Calculated properties

A Mn interstitial in 4H-silicon carbide (polytype 4H, defect charge +1, defect conc. 1E20/cm3, excl. free-carrier scattering, directional avg.) was studied in HSE06 (partly with r2SCAN force constants) + T-matrix and Boltzmann transport (remark: the same calculation in r2SCAN missed its lab check on dopants that give free carriers; the defect's scattering is probably a little low), where its κph at 300 K for a 20 nm phonon-boundary scattering length equals 25.3 W/(m K), its κph at 300 K for a 100 nm phonon-boundary scattering length equals 55.8 W/(m K) and its κph at 300 K for a 1000 nm phonon-boundary scattering length equals 112 W/(m K).
The In vacancy in cubic indium phosphide (F4̄3m, cubic) (defect charge -3, carrier-phonon scattering not included) was studied in r2SCAN + T-matrix and Boltzmann transport (remark: this method missed its lab check on dopants that give free carriers; the defect's scattering is probably a little low; the change in the bonds probably reaches beyond the atoms calculated; a lower structure may have been missed; this charge state may not be the stable one), where its lattice thermal conductivity at 300 K for a defect concentration of 1 × 10¹⁷ cm⁻³ equals 63.5 W/(m K), its κ_lat(300 K) at a defect concentration of 1×10¹⁸ cm⁻³ equals 58.2 W/(m K), its κph (T = 300 K, n_def = 1 × 10¹⁹ cm⁻³) equals 37.8 W/(m K) and its lattice thermal conductivity at 300 K for a defect concentration of 1 × 10²⁰ cm⁻³ equals 15.7 W/(m K).
Substitutional P on the O site in wurtzite zinc oxide (P6₃mc, hexagonal) (q = -1, n_def = 1 × 10²⁰ cm⁻³, no scattering by free carriers) was studied in r2SCAN + T-matrix and Boltzmann transport (remark: this method missed its lab check on dopants that give free carriers; the defect's scattering is probably a little low; the change in the bonds probably reaches beyond the atoms calculated), where its phonon thermal conductivity normal to the c-axis at 300 K equals 32.5 W/(m K) and its κL ∥ c at 300 K equals 36.5 W/(m K).
La on a lattice site in C (carbon) (Fd3̄m, cubic) (defect charge +1, carrier-phonon scattering not included) was studied in r2SCAN + T-matrix and Boltzmann transport (remark: this method missed its lab check on dopants that give free carriers), where its lattice thermal conductivity at 300 K for a defect concentration of 1 × 10¹⁷ cm⁻³ equals 2300 W/(m K), its κ_lat(300 K) at a defect concentration of 1×10¹⁸ cm⁻³ equals 2080 W/(m K), its κph (T = 300 K, n_def = 1 × 10¹⁹ cm⁻³) equals 1260 W/(m K) and its lattice thermal conductivity at 300 K for a defect concentration of 1 × 10²⁰ cm⁻³ equals 365 W/(m K).
Bi on Al's site in wurtzite AlN (P63mc) (neutral, 1e20 defects/cm³) was studied in r2SCAN + T-matrix and Boltzmann transport (remark: this method missed its lab check), where its phonon thermal conductivity normal to the c-axis at 300 K equals 94.8 W/(m K) and its κL ∥ c at 300 K equals 98.2 W/(m K).
Substitutional Y on the Ga site in β-gallium oxide (C2/m, monoclinic) (octahedral Ga position, charge q = 0, defect density 1e20 cm⁻³, isotropic average) was studied in r2SCAN + T-matrix and Boltzmann transport (remark: this method missed its lab check), where its κph at 300 K for a 20 nm phonon-boundary scattering length equals 5.46 W/(m K), its κph at 300 K for a 100 nm phonon-boundary scattering length equals 8.41 W/(m K) and its κph at 300 K for a 1000 nm phonon-boundary scattering length equals 12.4 W/(m K).
Substitutional vanadium on the Al site in α-alumina (R3̄c, rhombohedral) (defect charge -1, spin moment 3 μB, concentration 1·10²⁰ cm⁻³, neglecting scattering by free electrons and holes) was studied in HSE06 (partly with r2SCAN force constants) + T-matrix and Boltzmann transport (remark: the same calculation in r2SCAN missed its lab check on dopants that give free carriers; the defect's scattering is probably a little low; leaves out scattering by the defect's spin or reorientation), where its phonon thermal conductivity normal to the c-axis at 300 K equals 32.9 W/(m K) and its κL ∥ c at 300 K equals 33.9 W/(m K).
Substitutional Sn on the Ga site in wurtzite gallium nitride (P6₃mc, hexagonal) (charge state +1, free-carrier scattering neglected, defect concentration 1 × 10²⁰ cm⁻³, directionally averaged) was studied in HSE06 (partly with r2SCAN force constants) + T-matrix and Boltzmann transport (remark: the same calculation in r2SCAN missed its lab check on dopants that give free carriers; the defect's scattering is probably a little low), where its κL (300 K, defect IFC perturbation only) equals 208 W/(m K).
Within PBEsol (partly with r2SCAN force constants) + T-matrix and Boltzmann transport, substitutional Ca on the In site in ZnInGaO₄ (indium gallium zinc oxide) (R3m, rhombohedral) (ordered structure, charge state -1, phonon-carrier scattering neglected, directionally averaged) (remark: the same calculation in r2SCAN missed its lab check on dopants that give free carriers; the defect's scattering is probably a little low; the real, disordered material conducts heat much less well) is found to have a lattice thermal conductivity at 300 K for a defect concentration of 1 × 10¹⁷ cm⁻³ of 23.2 W/(m K), a κ_lat(300 K) at a defect concentration of 1×10¹⁸ cm⁻³ of 23.2 W/(m K), a κph (T = 300 K, n_def = 1 × 10¹⁹ cm⁻³) of 23.0 W/(m K), a lattice thermal conductivity at 300 K for a defect concentration of 1 × 10²⁰ cm⁻³ of 21.6 W/(m K) and a lattice thermal conductivity at 300 K for a defect concentration of 1 × 10²¹ cm⁻³ of 15.3 W/(m K).